Calculated properties

Formula & Space group & Case & Theory & Remark & Result \\
\hline
cubic elemental rhodium & Fm$\bar{3}$m, cubic & carbon interstitial at an edge dislocation with Burgers vector b = 1/2⟨110⟩, b = 1/2⟨110⟩, line direction ⟨112⟩, slip plane (111), defect spacing of 9.3 Å along the line & DFT-PBEsol & the same calculation in r2SCAN missed its lab check in other metals & binding energy to the dislocation (positive if they attract) 0.75 eV \\
gaseous Ir(EtCp)(CO)2 & - & name: dicarbonyl(ethylcyclopentadienyl)iridium & ωB97M-V//ωB97X-D3(BJ) & - & C 2p share of the extra electron's orbital in the relaxed anion 44 %; Ir 5d share of the extra electron's orbital in the relaxed anion 25 %; O 2p share of the extra electron's orbital in the relaxed anion 12 %; C 2s share of the extra electron's orbital in the relaxed anion 11 %; share of the extra electron's orbital in the relaxed anion that lies outside the free atoms' occupied shells 8 %; root-mean-square radius of the extra electron's orbital in the relaxed anion 2.3 Å \\
reaction Ru(tmm)(CO)3* → Ru(tmm)(CO)2* + CO* on Ru(0001) precovered with 3.1 tmm per nm² & - & 1.59 nm² cell, tmm: trimethylenemethane & optB88-vdW//rev-vdW-DF2 & the same calculation in rev-vdW-DF2 missed its lab check on clean surfaces' barriers; getting through the layer probably has a higher barrier; it binds differently on the clean surface; the clean surface's value is doubtful & energy of the transition state less that on the clean surface, both relative to the gas 3.63 eV \\
CuCl$_2$ (bulk) & C2/m & etch reaction CuCl2(s) + NMe3(g) → CuCl2(NMe3)(g) & HSE06-D3(BJ)//r2SCAN+rVV10 & only r2SCAN+rVV10 has a lab check's verdict & overall reaction energy per atom removed 0.58 eV \\
4H-carborundum & P6$_3$mc, hexagonal & F atom occupying a C lattice site, at the 2b position with 4 silicon neighbors averaging 1.88 Å away, atoms exchanged with the elements in their pure form & DFT-HSE06 & not checked against measurements & formation energy with Fermi level in mid gap 1.32 eV; most stable charge with Fermi level in mid gap 1 e; formation energy with Fermi level at valence band top (charge +3) -2.69 eV; formation energy with Fermi level at valence band top (charge +1) -0.25 eV; formation energy with Fermi level at valence band top (charge 0) 2.47 eV; formation energy with Fermi level at valence band top (charge -1) 5.46 eV \\
Cl/NiAl(110) with 1.1 Cl atoms nm⁻² adsorbed on the originally clean surface & - & reaction HCl(g) → Cl(surface) + 1/2 H2(g), in-plane supercell area: 0.92 nm2 & rev-vdW-DF2//r2SCAN+rVV10 & r2SCAN+rVV10 missed its lab check & mean reaction energy (from zero up to this coverage) -0.99 eV \\
CH$_2$OH* dissociation to HCHO* + H* on the NiSi(111) surface exposing both Ni and Si & - & - & optB88-vdW//rev-vdW-DF2 & the same calculation in rev-vdW-DF2 missed its lab check & activation barrier from the adsorbed reactant 0.36 eV \\
TiN(111), with a full layer of O in the places of the next N, and H on one O in three & - & C atom (in C6H19N2Si, which has no bond to the surface; bonded to 3 H and Si; C-Si 1.87 Å) of reacted SiMe2(NMe2)2 (turned into C6H19N2Si (with H from the slab, with no bond to the surface)), coverage 1.08 per nm² & r2SCAN on r2SCAN+rVV10 geometries & an idealized termination; other products may be lower & Bader charge of C (ground state) -0.71 e \\
KNbO$_3$ (perovskite) & - & R3m, relaxed at zero stress, pseudocubic axes a ≤ b ≤ c, monodomain, mechanically clamped response at 0 K & DFT (LDA) & the same calculation in r2SCAN+rVV10 missed its lab check; seems to include a switch that may be irreversible; the cell is polar, so this may be a frozen ferroelectric's response; one mode may be slightly unstable & permittivity between fields of ±1 MV/cm (along b) 265; polarization induced by 1 MV/cm (along b, in the stiffer sense) 5.24 μC/cm²; energy density stored at 1 MV/cm (along b, in the stiffer sense) 2.37 J/cm³; polarization induced by 1 MV/cm (along b, in the softer sense) 41.55 μC/cm²; energy density stored at 1 MV/cm (along b, in the softer sense) 1.02 J/cm³ \\
monoclinic P21/c Hf$_{0.5}$Zr$_{0.5}$O$_2$ with 3.12% cation-site Zn doping and 1.56% of O sites vacant for charge compensation & - & coherent with the (111) plane of the polar phase at 0% biaxial strain, in its own most stable orientation, one SQS supercell (Zr$_{16}$Hf$_{15}$ZnO$_{63}$) & HSE06 on r2SCAN+rVV10 geometries & not checked against measurements; the monoclinic phase is strongly distorted & calculated band gap (counting any defect levels) 5.43 eV \\
gas-phase dissociation GeCpCl3 → GeCpCl2 + Cl & - & - & ωB97M-V//ωB97X-D3(BJ) & not checked against measurements & bond dissociation energy at 0 K 3.94 eV \\
interstitial H near the interface of amorphous HfO2 on monolayer MoS2 & - & 0.3 Å into the monolayer MoS2 from interface 1, bonded to 1 O at charge +1, bonded to 1 Hf at charge -1 & r2SCAN+rVV10 & one site in one model; one charge is only metastable; the same calculation in HSE06 missed its lab check & transition level above valence band of monolayer MoS2 (+1/0) 3.59 eV \\
In-Zn-O in the amorphous phase (In:Zn at. ratio 1:2) & - & metal atom (of those within 4 Å) whose 1s level changes most at interstitial H (charge +1) & LAK ΔSCF on r2SCAN geometries & not checked against measurements; a learned potential made the glass; without the cell's charged background, about 0.2 eV higher per unit of positive charge; some sites aren't minima in HSE06; some sites include a lasting rearrangement of the glass & core-level Zn 2p binding-energy shift (relative to its element's mean in the defect-free film, mean over 4 sites where that is Zn) 0.38 eV; core-level Zn 2p binding-energy shift (relative to its element's mean in the defect-free film, lowest of 4 sites where that is Zn) -0.05 eV; core-level Zn 2p binding-energy shift (relative to its element's mean in the defect-free film, highest of 4 sites where that is Zn) 0.54 eV \\
a-Si$_3$N$_4$ surface bearing 4.3 NH$_2$ groups and 4.3 NH groups per nm² & - & reaction Ru(dmbd)(CO)3 → RuC9H10O3(NH2)* (in which the surface's Si-N bond parts, with what it took from the surface in brackets; Ru(dmbd)(CO)3 = tricarbonyl(2,3-dimethylbutadiene)ruthenium) at a full inhibitor layer of acetylacetone (enol) (bound by Hacac + NH2* → C5H7O2* + NH3; 3.4 per nm²), less one molecule per cell,, 1.16 nm² periodic slab model & optB88-vdW//r2SCAN+rVV10 & not checked against measurements; its edge-sharing tetrahedra may be unusually reactive; one patch of a glass that a learned potential made; the slab has a lower form & transition-state energy (relative to the separated reactants) 0.75 eV; activation barrier (from the adsorbed state) 1.83 eV; shift of the transition-state energy by the inhibitor (inhibited less uninhibited surface, each at its best site) -0.10 eV; reaction energy (from the separated reactants to the adsorbed products) 0.34 eV \\
gas-phase reaction SiH3(SiCl3) → SiH3 + SiCl3 & - & - & a collision-limit estimate on ωB97M-V//PBE0-D3(BJ) & not checked against measurements & log10 of an upper bound on the high-pressure rate constant in s⁻¹ (200 °C) -17.7; log10 of an upper bound on the high-pressure rate constant in s⁻¹ (300 °C) -11.4; log10 of an upper bound on the high-pressure rate constant in s⁻¹ (400 °C) -7.0 \\
F–Ir pair (neutral atoms, isolated) & - & pair energy minus the sum of the isolated-atom energies, lowest state found & scalar-relativistic ωB97M-V & not checked against measurements & interaction energy (0.5 Å apart) 1022.8 eV; interaction energy (0.6 Å apart) 551.0 eV; interaction energy (0.7 Å apart) 305.6 eV \\